Calculated properties

Compound; Case; Method; Remark; Result
reaction tmeda* → CH3N(CH3)CH2CHN(CH3)CH3* + H* on Al-terminated NiAl(100); tmeda: tetramethylethylenediamine; optB88-vdW//rev-vdW-DF2; the same calculation in rev-vdW-DF2 missed its lab check; "energy barrier for the surface reaction from the adsorbed initial state 1.30 eV; E_TS − E(gas-phase reactant) -0.52 eV"
decomposition of surface-bound CF3C(O)CCOH to surface-bound CF3C(O)CCO and hydrogen adatom on Rh(100); -; optB88-vdW//rev-vdW-DF2; the same calculation in rev-vdW-DF2 missed its lab check; "energy barrier for the surface reaction from the adsorbed initial state 1.25 eV; E_TS − E(gas-phase reactant) -3.17 eV"
reaction Ru(dmbd)(CO)3* → Ru(dmbd)(CO)2* + CO* on Al-terminated RuAl(100) precovered with 6.2 CH3 per nm²; 1.61 nm² cell, dmbd: 2,3-dimethylbutadiene; RPBE//rev-vdW-DF2; "the barrier may be too high, as the path starts above the reactants' lowest state; a lower path may have been missed; DFT didn't follow the whole path; the reactant is unbound in this method, so this means little"; energy barrier for the surface reaction from the adsorbed initial state 2.87 eV
splitting of surface-bound SiH2I2 into adsorbed SiH2I and one iodine adatom on the silicon-terminated (111) face of CoSi2 precovered with 5.4 cobalt atoms per square nanometer; supercell area of 1.12 nm²; rev-vdW-DF2; "this method missed its lab check on clean surfaces' barriers; an adsorbed state may be short-lived; it may split as it lands; the saddle has no imaginary mode on a rigid slab; the barrier may be too low, as DFT didn't follow the whole path; an earlier saddle may be higher"; energy barrier for the surface reaction from the adsorbed initial state 0.15 eV